{"formula": "clean W(110) surface", "case": "dichlorobis(cyclopentadienyl)hafnium adsorbed on a full inhibitor layer of bis(dimethylamino)dimethylsilane (bound by SiMe2(NMe2)2 → SiC4H12N* + C2H6N*; 1.3 per nm²), 1.48 nm² supercell", "xc": "optB88-vdW//r2SCAN+rVV10", "remark": "not checked against measurements; the inhibitors move aside, over an unknown barrier", "adsorption energy for molecular (undissociated) adsorption, negative if favourable [eV]": -0.53}
{"formula": "niobium trialuminide", "sg": "I4/mmm, no. 139", "case": "(103) face, outer planes as cut: Al/Al/Nb/Al at depths of 0.0/0.6/1.2/1.7 Å, axes: 3.8 × 3.8 × 8.6 Å", "xc": "optB88-vdW//rev-vdW-DF2", "remark": "not checked against measurements", "surface energy γ (at mid-range chemical potentials) [J/m2]": 1.99}
{"formula": "SiCl2 adsorbed on Ni/Si-terminated NiSi(111)", "xc": "optB88-vdW//rev-vdW-DF2", "remark": "the same calculation in rev-vdW-DF2 missed its lab check on binding energies", "adsorption free energy in the harmonic approximation at 200 °C and 10 Pa [eV]": -1.07, "adsorption free energy in the harmonic approximation at 300 °C and 10 Pa [eV]": -0.81, "adsorption free energy in the harmonic approximation at 400 °C and 10 Pa [eV]": -0.56}
{"formula": "SrPb3", "sg": "Pm-3m", "case": "r2SCAN structure", "xc": "PBEsol + Boltzmann transport with a constant relaxation time", "remark": "the same calculation in r2SCAN missed its lab check on Hall coefficients for a constant mean free path; the lattice has imaginary phonons at 295 K in one or more functionals", "ordinary R_H (295 K, B → 0) [×10⁻¹⁰ m³/C]": -8.90}